Simulation summary

When an O atom (bonded to 1 In, 1 Ga and 1 Zn at 1.82 to 2.17 Å) in InGaZnO4 in the amorphous state (quenched sample no. 3, free of defects) is calculated with r2SCAN with semicore states (remark: such values missed their lab check; a learned potential made the glass), the C_Q(¹⁷O) is 4.55 MHz.